Simulation summary

gas-phase reaction Cu(MeCp)2 → Cu(MeCp) + MeCp by PBE0-D3(BJ) (remark: not checked against measurements) -> bond dissociation enthalpy at 298 K 211.9 kJ/mol, reaction entropy at 298 K and 1 bar 174 J/(mol K)
reaction of [Hf(OH)4(H2O)2] with H2NSO3⁻ and H⁺ in water to give [Hf(H2NSO3)(OH)3(H2O)2] and H2O, ligand, in any protonation state: sulfamate by PBE0-D3(BJ)/SMD//B3LYP-D4 with 12 explicit outer waters (remark: not checked against measurements, and ωB97M-V/SMD's mean absolute error on binding constants is 1.8 log units) -> log10 of the equilibrium constant at 25 °C 3.9
gas-phase dissociative electron attachment e⁻ + SeCl(NEtMe) → SeCl⁻ + NEtMe by B2GP-PLYP-D3(BJ)//ωB97X-D3(BJ) (remark: not checked against measurements) -> thermochemical threshold energy at 0 K -0.03 eV
gaseous SnCl2(NCMe), name: (acetonitrile)dichlorotin by ωB97X-D3(BJ) -> Sn-Cl distance (center to ligand) 2.392 Å, Sn-N distance 2.607 Å, Cl-Sn-Cl angle 95 degrees, Cl-Sn-N angle 88 degrees